{"compound": "rhombohedral Fe(H2PO2)3", "space_group": "R-3, no. 148", "method": "r2SCAN+rVV10 shifted to the HSE06 gap", "refractive index at 589 nm (across c)": 1.73, "refractive index at 589 nm (along c)": 1.81}
{"compound": "triclinic Ba4Pt3O9", "space_group": "P1, no. 1", "method": "DFT (r2SCAN)", "elastic constant (C44) [GPa]": 41.1, "elastic constant (C55) [GPa]": 38.7, "elastic constant (C66) [GPa]": 30.8, "elastic constant (C14) [GPa]": 1.3, "elastic constant (C15) [GPa]": -0.3, "elastic constant (C16) [GPa]": 0.7}
{"compound": "Ruddlesden-Popper SrSm2Al2O7", "method": "DFT (r2SCAN)", "mean Bader basin volume (Sr) [Å³]": 14.7, "mean Bader basin volume (Sm) [Å³]": 14.7, "mean Bader basin volume (Al) [Å³]": 3.1, "mean Bader basin volume (O) [Å³]": 12.4}
{"compound": "monoclinic VOF3", "space_group": "P21/c, no. 14", "method": "r2SCAN+rVV10", "mean electron effective mass [electron masses]": 9.70}
{"compound": "orthorhombic Y3Au4Al2", "space_group": "Amm2, no. 38", "method": "DFT (r2SCAN)", "states at Fermi level with spin-orbit coupling [per eV per atom]": 0.63}
{"compound": "orthorhombic Pt3Cd", "space_group": "Cmmm, no. 65", "method": "DFT (r2SCAN)", "states at the Fermi level [per eV per atom]": 0.80}
{"compound": "Cs2CuHgF6", "space_group": "I4/mmm", "method": "DFT (r2SCAN)", "net magnetic moment [μB per atom]": 0.10}
{"compound": "hexagonal RaMnS3", "space_group": "P63/mmc, no. 194", "method": "DFT (r2SCAN)", "field gradient Vzz (S) [×10²¹ V/m²]": -9.66, "field gradient's asymmetry (S)": 0.17, "quadrupole coupling size (S) [MHz]": 16.2, "highest NQR line (S) [MHz]": 8.15}
{"compound": "triclinic K2Ca3Si3O10", "space_group": "P-1, no. 2", "method": "DFT (r2SCAN)", "formation energy [eV per atom]": -3.07}
{"compound": "orthorhombic TiNiB", "space_group": "Cmcm, no. 63", "method": "DFT (r2SCAN)", "interband ε2 (3 eV)": 19, "interband ε2 (5 eV)": 8.9}
{"compound": "monoclinic MgV2O6", "space_group": "P21, no. 4", "method": "r2SCAN + SOC", "r2SCAN gap with the coupling [eV]": 1.71}
{"compound": "tetragonal Nb4MoRu", "space_group": "P4/mmm, no. 123", "method": "DFT (r2SCAN)", "permittivity at 633 nm (ε1)": -0.85, "permittivity at 633 nm (ε2)": 34}